Simulation summary

α-cristobalite SiO2(101) slab bearing 4.9 single silanols (≡Si-OH) per square nanometer of surface, band of the O-H stretch of weakly hydrogen-bonded OH2 bonded to Y (one mode per cell) at the reacting site after the step Y-O-H* + HfCl4 → Y-O-HfCl3* + HCl (earlier: YCp3 binds at O-H and loses Cp as CpH, then H2O replaces the grafted group's Cp with OH, releasing CpH (twice)), 1.6 nm² per periodic cell | PBEsol (remark: another conformer than in r2SCAN+rVV10; one OH had gained or lost an atom beforehand, which the equation doesn't show; the product may have lower forms) | ⟨d⟩ of the stretching bonds 0.979 Å